DFT results

- Mg2Rh(010) surface [No. 63], film thickness 13.6 Å: DFT (r2SCAN) vacuum work function 3.69 eV